Computed values

[r2SCAN+rVV10] H-terminated Si(111) with one H per top-layer Si atom, etch step (*Si)2SiF2 + HCl(g) → (*Si)SiClF2 + *SiH (HCl breaking the Si-Si back bond; once the site has reacted with 1 HF), 1.15 nm² cell (remark: not checked against measurements): pre-reaction adsorption energy, negative for a bound state = -0.21 eV, reaction energy from the separated reactants to the product = -0.68 eV
[ωB97M-V//r2SCAN+rVV10] α-cristobalite SiO2(101) with 4.9 single silanols per nm², reaction O-HfCl3* + iPrOH → O-HfCl2(OiPr)* + HCl (co-reactant's ligand exchange; following O-H* + HfCl4 → O-HfCl3* + HCl; the grafted Hf is bonded to one O and one OH of the surface), 1.63 nm² cell (remark: not checked against measurements): adsorption energy prior to reaction, negative for binding = -1.28 eV, energy of the separated products relative to the separated reactants = 0.00 eV, energy of reaction from isolated reactants to isolated products, at the best site identified = -0.11 eV, reaction energy from separated reactants to adsorbed products, before desorption = -0.23 eV, ΔE_des of the gaseous product = 0.22 eV